We ran transition-state theory on rev-vdW-DF2//r2SCAN+rVV10 (no better than guessing on published processes) on the initial uptake of tricarbonyl(2,3-dimethylbutadiene)ruthenium with no inhibitor on bare Ru(0001) versus bare a-Al2O3 (gas-phase precursor at a pressure of 10 Pa) (remark: this method missed its lab check on sticking probabilities; first steps on ideal surfaces, not a film's selectivity; one patch of a glass that a learned potential made; the limits are for a further step that takes 1 s or no time; this approach missed its lab check on selectivity; uptake on Ru(0001) may be too high) and found that its lower limit of log10 of the uptake rate on ruthenium (0001) over that on bare Al2O3 at 150 °C is 0.7, its lower limit of log10 of the uptake rate on ruthenium (0001) over that on bare Al2O3 at 250 °C is 1.8, its lower limit of log10 of the uptake rate on ruthenium (0001) over that on bare Al2O3 at 350 °C is 2.5, its upper limit of log10 of the uptake rate on Ru(0001) over that on bare Al2O3 at 150 °C is 7.7, its upper limit of log10 of the uptake rate on Ru(0001) over that on bare Al2O3 at 250 °C is 7.3 and its upper limit of log10 of the uptake rate on Ru(0001) over that on bare Al2O3 at 350 °C is 7.1.